DFT results

Compound & Space group & System & Functional & E$_{strained}$ − E$_{unstrained}$ [meV/atom] & Tension-positive uniaxial stress [GPa] \\
\hline
cubic BAs & F-43m & +1.6% axial strain in the [110] direction & LDA & 3.204 & 4.871 \\